When GaCu2InO4 in P-3m1 is calculated with r2SCAN+D3(BJ) (remark: doubtful), the hole eff. mass (directional harmonic avg.) is 3.074 m_e.
When NaLiTaNbO6 in R3 is calculated with SevenNet-l3i5 (machine-learned potential), the isotropic shear modulus μ (Hill approximation) is 47.11 GPa, the Hill Young's modulus E_H is 120.1 GPa, the C11 is 164.4 GPa, the C12 is 45.91 GPa, the C13 is 49.70 GPa and the C33 is 179.4 GPa.
When LiTi3S6 in P-3m1 is calculated with PBE+D3(BJ), the crystal density is 3.389 g/cm³, the ⟨d_NN⟩ is 2.422 angstrom, the a is 3.365 angstrom, the unit cell dimension c is 17.14 angstrom and the mean distance d_avg of the 6 nearest atoms from the Ti site is 2.422 angstrom.
When LaYSc2O6 in P-6m2 is calculated with DFT-PBE, the theoretical energy gap is 3.17 eV.